Calculated properties

* monoclinic HfO2 (P21/c), interstitial Mo, charge +1, spin 1/2, about C1 symmetry: PBEsol on HSE06 geometries summed spin population Σρ(Hf) 0.06 electrons, summed spin population Σρ(Mo) 0.72 electrons, summed spin population Σρ(O) 0.22 electrons